Calculated properties

According to r2SCAN+rVV10, the etch step CH3F(g) → CH3 (on 1 Al) + F (on 1 Al) (CH3F breaking its C-F bond) on bare Al(111) (1.10 nm² cell) has a F-C distance at the transition state (a bond that the reaction breaks) of 1.80 Å and a lower bound on the transition state's imaginary frequency of 718 cm-1.

According to r2SCAN+rVV10, the etch step CF4(g) → CF3 (on 2 Ti) + F (on 1 Ti) (CF4 breaking its C-F bond) on bare TiN(100) (1.16 nm² cell) has a F-C distance at the transition state (a bond that the reaction breaks) of 1.72 Å and a lower bound on the transition state's imaginary frequency of 591 cm-1.

According to r2SCAN+rVV10, the etch step CH2F2(g) → CH2F (on 1 Ni and 1 O) + F (on 1 Ni) (CH2F2 breaking its C-F bond) on clean NiO(100) (1.38 nm² cell) (remark: no Hubbard U) has a F-C distance at the transition state (a bond that the reaction breaks) of 2.06 Å and a lower bound on the transition state's imaginary frequency of 515 cm-1.